DFT results

Compound	System	Functional	Remark	Result
initially bare TiN(100), then modified (N replaced by 3 Cl: 2.8 per nm²)	recoil ejection of Cl from the surface, 6.832 eV Cl recoil perpendicular to and away from the surface, outermost site, 2 Cl–Ti surface bonds, cell area 0.71 nm², 0 K, one run	r2SCAN molecular dynamics	the fragment may still share charge with the slab where its flight was stopped	Cl kinetic energy perpendicular to the surface at 75.65 fs 1.94 eV; Cl kinetic energy perpendicular to the surface at 93.2 fs 1.52 eV; Cl kinetic energy perpendicular to the surface at 109.17 fs 1.32 eV
Cl/Si(100) at a coverage of 13.5 nm⁻² (substrate initially bare with p(2×2) buckled dimers)	recoil ejection of Cl from the surface, outermost Cl coordinated to 1 Si of the surface, one run after a 5.748 eV kick straight out along the normal, lateral cell area 1.18 nm², 0 K	r2SCAN molecular dynamics	-	Cl kinetic energy perpendicular to the surface at 9.63 fs 4.70 eV; Cl kinetic energy perpendicular to the surface at 21.14 fs 3.20 eV; Cl kinetic energy perpendicular to the surface at 35.3 fs 1.98 eV; Cl kinetic energy perpendicular to the surface at 50.11 fs 1.19 eV; Cl kinetic energy perpendicular to the surface at 72.48 fs 0.70 eV; Cl kinetic energy perpendicular to the surface at 104.28 fs 0.43 eV
Cl-modified Al(111) (4.8 Cl nm⁻² added to the bare surface)	recoil ejection of Cl from the surface, outermost Cl coordinated to 1 Al of the surface, one run after a 6.594 eV kick straight out along the normal, lateral cell area 0.83 nm², 0 K	r2SCAN molecular dynamics	-	Cl kinetic energy perpendicular to the surface at 9.07 fs 5.45 eV; Cl kinetic energy perpendicular to the surface at 19.7 fs 3.87 eV; Cl kinetic energy perpendicular to the surface at 32.45 fs 2.61 eV; Cl kinetic energy perpendicular to the surface at 45.23 fs 1.89 eV; Cl kinetic energy perpendicular to the surface at 63.21 fs 1.40 eV; Cl kinetic energy perpendicular to the surface at 80.18 fs 1.16 eV
initially bare W(110), then modified (added Cl: 10.6 per nm²)	recoil ejection of Cl from the surface, kick along the outward normal to the Cl atom, which has 1 Cl-W bond to the surface and is outermost, 0.85 nm² cell at 0 K, one trajectory after a recoil of 3.765 eV	r2SCAN molecular dynamics	the fragment may still share charge with the slab where its flight was stopped	Cl kinetic energy perpendicular to the surface at 13.37 fs 3.04 eV; Cl kinetic energy perpendicular to the surface at 25.01 fs 2.34 eV; Cl kinetic energy perpendicular to the surface at 41.28 fs 1.65 eV; Cl kinetic energy perpendicular to the surface at 57.19 fs 1.24 eV; Cl kinetic energy perpendicular to the surface at 79.39 fs 0.92 eV; Cl kinetic energy perpendicular to the surface at 104.7 fs 0.74 eV